DFT results

Calculations on the (100) surface of Ra2MgF6 [I4/mmm] (8.2 Å film) with DFT-PBEsol yield a surface formation energy of 0.48 J/m². Calculations on a (10-10) film of Mn3Sn (about 9 Å thick, with Ge for the outermost Sn) with DFT-PBEsol (remark: doubtful) yield a magnetic moment per atom of 0.83 μB/atom. With DFT-PBEsol, we obtain for a Bi-for-Pt substitution (Bi$_{\mathrm{Pt}}$) in Pt$_{3}$Co [Pm$\bar{3}$m] (1 in 24) (remark: doubtful) an energy of substitution of 1.19 eV. Calculations on a (010) slab of ordered In$_{0.5}$Al$_{0.5}$P$_{0.25}$Sb$_{0.75}$ [Cm] (4.4 Å film) with DFT-PBEsol yield a CBM depth below vacuum of 3.71 eV. Calculations on a neutral Mg-on-Au antisite defect (Mg$_{\mathrm{Au}}$) (site 2 of 5) in Au$_{14}$MnMg [P4/mmm] (32-atom cell, from the pure elements) with r2SCAN+rVV10 (remark: doubtful: it includes the strain energy of another functional's geometry) yield an E$_{form}$ of -1.39 eV. Calculations on a neutral vacant Ga site (Va$_{\mathrm{Ga}}$) (site 1 of 2) in Al$_{3}$Ga$_{4}$As$_{7}$ [R3] (56-atom cell, from the pure elements) with SevenNet-0 (machine-learned potential) yield an E$_{form}$ of 2.04 eV. With DFT-r2SCAN, we obtain for the (11-20) surface of CuGePS [R3m] (5.6 Å film) a surface formation energy of 0.74 J/m². Calculations on NiScLaS$_{3}$ [P2$_{1}$/m] with DFT-PBEsol yield a Voigt–Reuss–Hill shear modulus of 47.78 GPa, a Hill Young's modulus E$_{H}$ of 121.3 GPa, a Poisson's ratio (Hill) of 0.269, an isotropic aggregate V$_{P}$ of 5.539 km/s, a S-wave velocity of the polycrystalline material of 3.112 km/s and a θ$_{D}$ from elastic constants of 386.4 K. Calculations on a (100) slab of HgP$_{2}$ [Pna2$_{1}$] (4.9 Å film) with GAM yield an ionization potential (IP) of 4.77 eV. Calculations on Sn$_{2}$AgAu$_{3}$ [Cmcm] with DFT-PBEsol yield a V/N of 21.4 Å³ per atom. Calculations on a (100) slab of Sn$_{2}$Ta [Fddd] (8.4 Å film) with DFT-PBEsol yield a calculated energy band gap of 0.00 eV. With DFT-r2SCAN, we obtain for ZnW$_{4}$Ta$_{5}$ [P4/mmm] a V/N of 16.7 Å³ per atom.